DFT results

Calculations on the initial uptake of bis(ethylcyclopentadienyl)ruthenium after the inhibitor acetic acid (100 Pa; a layer with a one-molecule gap in each cell wherever it stays, which leaves SiOCH with none) on bare Ru(0001) versus methylated amorphous SiO2 (a model of SiOCH), with 2.8 Si-CH3 and 1.4 OH per nm² (precursor at 10 Pa) with transition-state theory on rev-vdW-DF2//r²SCAN+rVV10 (no better than guessing on published processes) (remark: this method missed its lab check on sticking probabilities; first steps on ideal surfaces, not a film's selectivity; one patch of a glass that a learned potential made; the slab may have a lower form; this approach missed its lab check on selectivity; uptake on Ru(0001) is rough; uptake on SiOCH may be too high) yield a log10[uptake rate on Ru(0001) / uptake rate on SiOCH] at 250 °C of 7.1 and a log10[uptake rate on Ru(0001) / uptake rate on SiOCH] at 350 °C of 5.2.